Computed values

Calculations on the recoil ejection of TiO from the surface of initially bare TiN(100), then modified (N replaced by 2 O: 2.8 per nm²) (kick along the outward normal to the group TiO as a whole, which has 3 Ti-N and 2 Ti-O bonds to the surface and whose Ti lies 1.64 Å below the highest atom, 0.71 nm² cell at 0 K) with r2SCAN meta-GGA (remark: not checked against measurements) yield an unrelaxed removal energy of neutral TiO (all atoms fixed) of 6.92 eV.
With LAK on r2SCAN geometries, we obtain for an In atom (neighbours O at 2.09, 2.11, 2.13 and 2.58 Å; H at 1.88 Å; nearest metal In at 3.37 Å; 1.88 Å from the defect) at an O vacancy holding one H (charge +1; as H on metal; the missing O was bonded to 3 In; nearest metals In at 2.0 Å, In at 2.1 Å, In at 2.8 Å, In at 3.3 Å and In at 3.7 Å) in amorphous In-Zn oxide (In:Zn = 2:1) (remark: such values missed their lab check, which had only other elements; a learned potential made the glass) a C_Q (e²qQ/h) of ¹¹⁵In of -179 MHz and an EFG asymmetry parameter η of 0.64.
Calculations on the gas-phase dissociative electron attachment e⁻ + Se(OEt)2 → Se(OEt)⁻ + OEt with B2GP-PLYP-D3(BJ)//ωB97X-D3(BJ) (remark: not checked against measurements; a structure keeps a stray imaginary mode) yield an Eth (thermochemical, 0 K) of 0.62 eV.
Calculations on an O atom (bonded to 3 In and 1 Ga; 2.77 Å from the defect) at an O vacancy holding one H (charge +1; as H on metal; the missing O was bonded to 2 In and 2 Ga; nearest metals In at 2.2 Å, Ga at 2.4 Å, Ga at 2.4 Å, In at 2.8 Å and Ga at 3.4 Å) in a-InGaO (In:Ga = 1:1) with r2SCAN meta-GGA (remark: such values missed their lab check; a learned potential made the glass) yield a NQCC C_Q for ¹⁷O of 2.42 MHz and an EFG asymmetry parameter η of 0.71.
With rev-vdW-DF2, we obtain for Ru(dmbd)(CO)3 adsorbed on Ru(0001) precovered with 3.8 NH per nm² (1.59 nm² cell, dmbd: 2,3-dimethylbutadiene) a nearest-neighbor distance from adsorbate Ru to surface Ru of 2.62 angstrom, a nearest surface Ru distance from adsorbate C of 2.00 angstrom, a nearest surface Ru distance from adsorbate O of 2.32 angstrom, a d_max(Ru-C) within the adsorbate of 2.37 angstrom, a largest C-C bond length inside the adsorbate of 1.51 angstrom and an internal Ru-O bond length of the adsorbate of 2.29 angstrom.
With scalar-relativistic MP2, we obtain for an isolated system of one neutral chlorine atom and one neutral tellurium atom (lowest potential curve found, separated-atom asymptote set to zero) (remark: not checked against measurements) a pair interaction energy at an interatomic distance of 1.5 Å of 18.40 eV, a pair interaction energy at an interatomic distance of 1.6 Å of 10.58 eV, a pair interaction energy at an interatomic distance of 1.8 Å of 1.998 eV, a pair interaction energy at an interatomic distance of 2 Å of -1.462 eV and a pair interaction energy at an interatomic distance of 2.2 Å of -2.568 eV.
With scalar-relativistic MP2, we obtain for an isolated system of one neutral sodium atom and one neutral technetium atom (lowest potential curve found, separated-atom asymptote set to zero) (remark: not checked against measurements) a pair interaction energy at an interatomic distance of 1.3 Å of 24.83 eV, a pair interaction energy at an interatomic distance of 1.4 Å of 16.52 eV, a pair interaction energy at an interatomic distance of 1.5 Å of 11.26 eV, a pair interaction energy at an interatomic distance of 1.6 Å of 7.958 eV and a pair interaction energy at an interatomic distance of 1.8 Å of 3.869 eV.
Calculations on the gas-phase reaction HCl + SiH(NH2)3 → H2 + SiCl(NH2)3 (second reactant: a molecular model of a hydride on nitride; surface modeled: silicon nitride) with PW6B95-D3(BJ)//ωB97X-D3(BJ) (remark: not checked against measurements) yield an activation enthalpy at 298 K relative to the separated reactants on the singlet surface of 79.6 kJ mol⁻¹.
Calculations on adsorbed GeH4 on bare Mo(110) (coverage 0.89 per nm², reacted: split into GeH (on Mo) and 3 × H (on Mo), 3 Ge-H bonds opened) with RPBE (remark: the same calculation in r2SCAN+rVV10 missed its lab check) yield a reactive adsorption energy from the gas (negative if exothermic) of -3.40 eV.
Calculations on an O atom (bonded to 1 In, 1 Ga and 2 Zn at 1.94 to 2.18 Å) in reduced-density amorphous InGaZnO4 (ρ = 4.75 g cm⁻³) (melt-quench model no. 8, without defects) with r2SCAN with semicore states (remark: such values missed their lab check; a learned potential made the glass) yield a NQCC C_Q for ¹⁷O of -4.75 MHz.
With PW6B95-D3(BJ)//ωB97X-D3(BJ), we obtain for the gas-phase reaction MoOF4 + Si(OH)(OSiH3)3 → MoO(OH)F3 + SiF(OSiH3)3 (second reactant: a molecular model of a lone silanol; surface modeled: silica) (remark: not checked against measurements) an activation enthalpy at 298 K relative to the separated reactants on the singlet surface of 2.7 kJ mol⁻¹.
With DFT (PBEsol), we obtain for P42/nmc-phase HfO2 with 12.5% Y and 6.25% Ti cation substitution, compensated by vacancies on 3.12% of the O sites (fully relaxed, single Hf26Y4Ti2O62 SQS) (remark: the same calculation in r2SCAN+rVV10 missed its lab check; the tetragonal cell is distorted, and is tetragonal only on average) an average low-frequency dielectric constant at constant strain of 30.3, a smallest principal static relative permittivity, strain-clamped of 27.1, an ε2^S (static, ε1^S ≤ ε2^S ≤ ε3^S, principal values) of 30.9 and a maximum principal value of the clamped static dielectric tensor (constant strain) of 33.0.
With DD-RSH-CAM, we obtain for C at the O position in A-type lanthanum oxide (substitutional site 1a, first coordination shell 6 × La and 6 × O, average site-to-neighbour distance 2.94 Å) (remark: r2SCAN misplaces the host's 4f levels; the host's gap may be too wide) an ε(+4/+2) − Ev of 3.39 eV, an Ec − ε(+4/+2) of 2.90 eV, an ε(+2/0) − Ev of 3.74 eV, an Ec − ε(+2/0) of 2.54 eV, an ε(0/-1) − Ev of 3.78 eV and an Ec − ε(0/-1) of 2.51 eV.
Calculations on an isolated pair of neutral In and Sn atoms (lowest electronic state found, head-on collision, by centre-of-mass energy) with scalar-relativistic Hartree-Fock (remark: not checked against measurements) yield a classical turning point at 1 eV of 2.229 angstrom, a classical turning point at 3 eV of 2.083 angstrom, a classical turning point at 10 eV of 1.815 angstrom, a classical turning point at 30 eV of 1.533 angstrom, a classical turning point at 100 eV of 1.244 angstrom and a classical turning point at 300 eV of 0.993 angstrom.
Calculations on HfO2:Ti (Pca2₁, Ti on 3.12% of cation sites) (σ = 0, Hf31TiO64 SQS (one configuration), monodomain, direction 1 = longest axis, direction 3 = +P defined from the fluorite structure) with r2SCAN meta-GGA (remark: not checked against measurements) yield a piezoelectric constant e33 of -1.43 C m⁻², a piezoelectric constant e31 of -2.27 C m⁻², a piezoelectric constant e32 of -1.68 C m⁻², a piezoelectric constant e15 of -0.40 C m⁻² and a piezoelectric constant e24 of 0.62 C m⁻².
With HSE06-D3(BJ)//r2SCAN+rVV10, we obtain for the etch step (*Si)GeI3 + H(g) → *Si• + GeHI3(g) (H• breaking the last Ge-Si back bond, from the Ge side) on Si(111), with one H on each top Si atom (1.15 nm² cell) (remark: this method missed its lab check on barriers; semilocal DFT tends to lower or remove radicals' barriers) an activation barrier relative to the adsorbed state of 0.23 eV and a relative energy of the transition state, with the separated reactants as zero of 0.21 eV.